Crystal  System  Functional  Remark  Result
clean Cu(111) surface  tricarbonyl(2,3-dimethylbutadiene)ruthenium adsorbed on a full inhibitor layer of butanethiol (bound by BuSH → C4H9S* + ½ H2; 6.1 per nm²), 1.48 nm² periodic slab, gas held at 10 Pa  transition-state theory on r2SCAN+rVV10  not checked against measurements; with estimated vibrations  log10 θeq of the intact molecule at 250 °C, neglecting reactions -11.5
dried amorphous SiO2, with strained, exposed Si and 1.4 free OH per nm²  MoOCl4 adsorbed, 1.45 nm² cell, gas at 10 Pa  transition-state theory on HSE06-D3(BJ)//r2SCAN+rVV10  not checked against measurements; one patch of a glass that a learned potential made; the slab has a lower form  log10 θeq of the intact molecule at 250 °C, neglecting reactions -5.4
bare W(110)  (tert-butylimido)tris(dimethylamido)tantalum adsorbed, 1.13 nm² cell, gas at 10 Pa  transition-state theory on optB88-vdW//r2SCAN+rVV10  not checked against measurements  log10 θeq of the intact molecule at 250 °C, neglecting reactions 0.0
a-Al2O3 with a surface OH coverage of 7.2 per nm²  MoO2Cl2 adsorbed on a full inhibitor layer of bis(dimethylamino)dimethylsilane (bound by SiMe2(NMe2)2 + H* → SiC4H12N* + C2H7N; 1.8 per nm²), 1.11 nm² periodic slab, gas held at 10 Pa  transition-state theory on HSE06-D3(BJ)//r2SCAN+rVV10  not checked against measurements; one patch of a glass that a learned potential made; the slab has a lower form; with estimated vibrations  log10 θeq of the intact molecule at 400 °C, neglecting reactions -1.4
amorphous Si3N4 with surface densities of 4.3 NH2 and 4.3 NH per nm²  bis(acetylacetonato)dioxomolybdenum adsorbed on a full inhibitor layer of acetic acid (bound by AcOH + NH2* → C2H3O2* + NH3; 4.3 per nm²), 1.16 nm² periodic slab, gas held at 10 Pa  transition-state theory on HSE06-D3(BJ)//r2SCAN+rVV10  not checked against measurements; one patch of a glass that a learned potential made; the slab has a lower form; with estimated vibrations  log10 θeq of the intact molecule at 250 °C, neglecting reactions -4.9
clean Mo(110) surface  (diisopropylamino)silane adsorbed on a full inhibitor layer of butanethiol (bound by BuSH → C4H9S* + ½ H2; 5.9 per nm²), 1.54 nm² periodic slab, gas held at 10 Pa  transition-state theory on r2SCAN+rVV10  not checked against measurements; with estimated vibrations  log10 θeq of the intact molecule at 250 °C, neglecting reactions -10.5
bare Ru(0001)  (1-ethyl-1,4-cyclohexadiene)(ethylbenzene)ruthenium adsorbed on a full inhibitor layer of (dimethylamino)trimethylsilane (bound by SiMe3(NMe2) → SiC5H14N* + ½ H2; 1.9 per nm²), less one molecule per cell,, 1.57 nm² cell, gas at 10 Pa  transition-state theory on optB88-vdW//r2SCAN+rVV10  not checked against measurements; with estimated vibrations  log10 θeq of the intact molecule at 250 °C, neglecting reactions -0.8
clean TiN(100) surface  hexanethiol adsorbed, 1.16 nm² periodic slab, gas held at 10 Pa  transition-state theory on rev-vdW-DF2//r2SCAN+rVV10  not checked against measurements; crowded by its periodic images  log10 θeq of the intact molecule at 250 °C, neglecting reactions -4.2
a-HfO2 with a surface OH coverage of 6.7 per nm²  (cyclopentadienyl)tris(dimethylamido)hafnium adsorbed on a full inhibitor layer of acetic acid (bound by AcOH + OH* → C2H3O2* + H2O; 6.7 per nm²), 1.19 nm² periodic slab, gas held at 10 Pa  transition-state theory on optB88-vdW//r2SCAN+rVV10  not checked against measurements; one patch of a glass that a learned potential made; with estimated vibrations  log10 θeq of the intact molecule at 250 °C, neglecting reactions -4.8